- NiAs-type chromium antimonide: DFT (LDA) D(E) averaged from about 0.2 eV below to about 0.2 eV above EF 0.582 states/eV per atom, ⟨vF⟩ 4.557 10⁵ m/s, spin polarization near the Fermi level 29.39 %, max. atomic spin moment ms 2.986 μ_B [experiment: ordered moment 2.8 μB (NiAs type, for Cr, neutron diffraction)]
- zinc-blende tantalum carbide, shear strain of +2.25% between the [001] and [110] directions: DFT-PBEsol D(E) averaged from about 0.2 eV below to about 0.2 eV above EF 0.361 states/eV per atom, ⟨vF⟩ 6.918 10⁵ m/s, energy relative to the unstrained structure 1.910 meV per atom, τ_shear 1.980 GPa
- CuBiN2 [I-42d]: DFT (LDA) D(E) averaged from about 0.2 eV below to about 0.2 eV above EF 0.445 states/eV per atom
- WNb3 [P4/mmm, No. 123], (100) biaxial strain, ε = +1.6%: PW91 D(E) averaged from about 0.2 eV below to about 0.2 eV above EF 1.114 states/eV per atom, energy relative to the unstrained structure 3.672 meV per atom, direction-averaged in-plane stress σip (positive for tension) 2.391 GPa
- rock-salt lanthanum arsenide: DFT-PBEsol (remark: doubtful) D(E) averaged from about 0.2 eV below to about 0.2 eV above EF 0.115 states/eV per atom
- Si2CGe [P3m1, No. 156], (10-10) biaxial strain, ε = -1%: DFT-PBE D(E) averaged from about 0.2 eV below to about 0.2 eV above EF 0.232 states/eV per atom, energy relative to the unstrained structure 1.924 meV per atom, direction-averaged in-plane stress σip (positive for tension) -2.031 GPa
- vanadium diboride [P6/mmm, No. 191], keeping the TaB2 lattice: DFT-r2SCAN D(E) averaged from about 0.2 eV below to about 0.2 eV above EF 0.553 states/eV per atom, ⟨vF⟩ 3.873 10⁵ m/s, Hill shear modulus 147.8 GPa, Young's modulus (Voigt–Reuss–Hill average) 330.3 GPa, elastic modulus C11 460.6 GPa, elastic modulus C12 40.69 GPa [experiment: unstrained VB2 (P6/mmm): Young's modulus 510 GPa]
- W2CuAl5 [P4/mmm, No. 123], +1.6% strain along the [100] axis, no transverse cell relaxation: DFT-r2SCAN D(E) averaged from about 0.2 eV below to about 0.2 eV above EF 0.094 states/eV per atom, energy relative to the unstrained structure 2.992 meV per atom, uniaxial stress (tension positive) 4.287 GPa
- SnGe [R-3m, No. 166], (0001) biaxial strain, ε = +3%: DFT-r2SCAN (remark: doubtful: the k-mesh, or the interpolation on it, may be too coarse) D(E) averaged from about 0.2 eV below to about 0.2 eV above EF 0.046 states/eV per atom
- fcc niobium: DFT-r2SCAN D(E) averaged from about 0.2 eV below to about 0.2 eV above EF 1.386 states/eV per atom, ⟨vF⟩ 5.121 10⁵ m/s
- Mo3Fe3Sn2 [Amm2], +2.4% uniaxial strain along [001], other dimensions held: DFT-PBEsol D(E) averaged from about 0.2 eV below to about 0.2 eV above EF 0.655 states/eV per atom, spin polarization near the Fermi level 2.65 %, max. atomic spin moment ms 2.286 μ_B, energy relative to the unstrained structure 5.939 meV per atom, uniaxial stress (tension positive) 5.281 GPa
- NbMn2Al [Fm-3m, No. 225], (001) biaxial strain, ε = -0.5%: DFT-PBEsol D(E) averaged from about 0.2 eV below to about 0.2 eV above EF 0.765 states/eV per atom, ⟨vF⟩ 2.288 10⁵ m/s, spin polarization near the Fermi level -96.25 %, max. atomic spin moment ms 1.133 μ_B
- WCo2 [P-3m1, No. 164], keeping the FeCo2 lattice: DFT-PBE D(E) averaged from about 0.2 eV below to about 0.2 eV above EF 1.084 states/eV per atom, ⟨vF⟩ 3.366 10⁵ m/s
- Au4Cd [R-3m, No. 166]: DFT-r2SCAN D(E) averaged from about 0.2 eV below to about 0.2 eV above EF 0.283 states/eV per atom
- RhPt2Ni [P3m1], on the lattice of CoPt2Ni: DFT (LDA) D(E) averaged from about 0.2 eV below to about 0.2 eV above EF 1.795 states/eV per atom, ⟨vF⟩ 2.698 10⁵ m/s, spin polarization near the Fermi level -15.59 %, max. atomic spin moment ms 0.741 μ_B
- C15 ScAl2 [Fd-3m, No. 227]: RPBE D(E) averaged from about 0.2 eV below to about 0.2 eV above EF 0.607 states/eV per atom